crystal & symmetry & case & method & mean ratio of phonon linewidth to phonon frequency at room temperature from the Boltzmann equation with MLIP force constants [%] \\
\hline
tetragonal Li₆BeTiN₄ & I-4 & temperature: 300 & Boltzmann equation in PET-MAD, on a structure that the potential relaxed and DFT didn't & 10.6 \\
Na2Ca3I8 & R-3m & temperature: 300 & Boltzmann equation in PET-MAD, on a structure that the potential relaxed and DFT didn't & 9.6 \\
monoclinic Cs₂ZnSnO₄ & C2 & temperature: 300 & Boltzmann equation in PET-MAD, on a structure that the potential relaxed and DFT didn't & 9.4 \\
BaB2O4 & R-3c & temperature: 300 & Boltzmann equation in PET-MAD, on a structure that the potential relaxed and DFT didn't & 8.1 \\
tetragonal rubidium perrhenate (RbReO₄) & I4₁/a & temperature: 300 & Boltzmann equation in PET-MAD, on a structure that the potential relaxed and DFT didn't & 13.4 \\